Crystal, Symmetry, Method, Unscreened plasma frequency [eV], rms electron group velocity at EF [×10⁵ m/s], Product of resistivity and mean free path [×10⁻¹⁶ Ω m²], Minimum plasma frequency [eV], Highest plasma frequency ωp in any direction [eV], ρλ along the most favorable axis [×10⁻¹⁶ Ω m²]
GaMoTi3, Cmcm, DFT-r2SCAN, 2.47, 1.92, 17.7, 2.03, 2.72, 15.7